Calculated properties

Q: What does harmonic transition-state theory on rev-vdW-DF2 give for the reaction CH3C(N)CHO* → CH3C(N)CO* + H* on Cu(111) (remark: this method missed its lab check on barriers)?
A: The log₁₀ of the forward rate constant k_f (s⁻¹) at 200 °C is 4.1, the log₁₀ of the forward rate constant k_f (s⁻¹) at 300 °C is 5.7, the log₁₀ of the forward rate constant k_f (s⁻¹) at 400 °C is 6.9 and the log10 of the reverse rate constant in s⁻¹ at 300 °C, per site at unit coverages is 9.9.

Task: estimate the harmonic transition-state theory on rev-vdW-DF2 result for conversion of the ring species cyclo[C(CHCH3)CHCHCHCH]* to cyclo[C(CHCH2)CHCHCHCH]* with release of H* onto Rh(211) (remark: this method missed its lab check on barriers).
Answer: log₁₀ of the forward rate constant k_f (s⁻¹) at 200 °C 9.9, log₁₀ of the forward rate constant k_f (s⁻¹) at 300 °C 10.3, log₁₀ of the forward rate constant k_f (s⁻¹) at 400 °C 10.6, log10 of the reverse rate constant in s⁻¹ at 300 °C, per site at unit coverages 6.4 and log10 of the reactive uptake coefficient per gas-surface collision at T = 300 °C 0.0